Simulation summary

Compound & Space group & System & Method & Remark & Result \\
\hline
BaRuIn3 & R-3m, rhombohedral & Ag atom occupying a Ru lattice site (Ag_Ru), substitution level 1/7 & SevenNet-l3i5 (machine-learned potential) & - & substitutional energy -0.1 eV \\
AgAl5 & P4/mmm, tetragonal & Cd atom occupying an Al lattice site (Cd_Al) (site 1 of 3), substitution level 1/20 & r2SCAN+SOC & doubtful & substitutional energy 0.8 eV \\
Ni2AuCu & P4mm & (110) surface, 3.8 Å film & HSEsol & doubtful & magnetization M 0.5 μB per atom \\
La3ScZn4 & P4/mmm, tetragonal & Ti atom occupying a Sc lattice site (Ti_Sc), substitution level 1/4 & DFT-LDA & doubtful: it includes the strain energy of another functional's geometry & substitutional energy 0.6 eV \\
Au3Ag4Sn2 & C2/m & (100) surface, 8.9 Å film & HSE06 hybrid DFT & - & computed band gap 0.0 eV \\
Fe3Co4NiB4 & Amm2, orthorhombic & Cu atom occupying a Co lattice site (Cu_Co) (next to 4 B, 2 Co and 9 Fe), substitution level 1/12 & HISS & - & density of states N(E) averaged over approximately E_F ± 0.4 eV 0.203 states/eV per atom; spin polarization near E_F 6.07 %; total spin magnetic moment of the cell 44.22 μB; maximum local spin moment 3.089 μB \\
Mg2Cd2Se3Te & C2, monoclinic & Cu atom occupying a Cd lattice site (Cu_Cd), substitution level 1/8 & ωB97X & doubtful & computed largest spacing between adjacent energy levels near the Fermi level 4.970 eV \\
Ba2IrGaN & P4/mmm, tetragonal & O atom occupying a N lattice site (O_N), O doping level: 25% & DFT-LDA & - & density of states N(E) averaged over approximately E_F ± 0.4 eV 0.566 states/eV per atom \\